Calculated properties

DFT (LDA) predicts that Cd2Hg2ZnSe5 in Cm (+1.5% biaxial strain in the (001) plane) has a volume of 26.9 Å³ per atom.
DFT-r2SCAN predicts that CsSbCl6 in R-3 (-1.2% biaxial strain in the (0001) plane) has a lattice constant a of 9.623 Å, a lattice constant c of 9.038 Å, a density of 3.212 g/cm³, a mean distance to the nearest neighbour of 2.554 Å, a shortest distance from Cl to its first shell of neighbours of 2.394 Å and a longest distance from Cl to its first shell of neighbours of 2.394 Å.
DFT (LDA) predicts that stannite Cu2ZnSiTe4 has a volume of 25.1 Å³ per atom.
SevenNet-0 (machine-learned potential) predicts that monoclinic KTl2TaO4 in Cm, No. 8 (-1.5% biaxial strain in the (001) plane) has a volume of 21.8 Å³ per atom.
DFT-r2SCAN predicts that monoclinic MgCdHgZnTe4 in Pm, No. 6 has a volume of 33.2 Å³ per atom.
DFT (LDA) predicts that tetragonal Hg2GeSiBi4 in I-4, No. 82 (remark: without LO-TO splitting) has a highest zone-center phonon frequency of 284 cm⁻¹.
DFT-PBEsol predicts that tetragonal Hf6MoWCo4 in I4/mmm, No. 139 has a lowest optical phonon at the zone centre (negative if imaginary) of 57.99 cm⁻¹.
SCAN0 predicts that rhombohedral CsN3 (caesium azide) in R-3m, No. 166 has a volume of 27.3 Å³ per atom.
r²SCAN+D3(BJ) gives Ga4Se3S in P63mc (-1.2% biaxial strain in the (0001) plane) a volume of 23.4 Å³ per atom.
DFT-r2SCAN predicts that MgCd2ZnS3O in Pm has a mean electron effective mass of 0.20 electron masses.
DFT-r2SCAN predicts that FrRbK2OI2 in I4mm has a volume of 39.8 Å³ per atom.
DFT-r2SCAN gives rhombohedral Mg3In2Se6 in R3, No. 146 a volume of 28.3 Å³ per atom.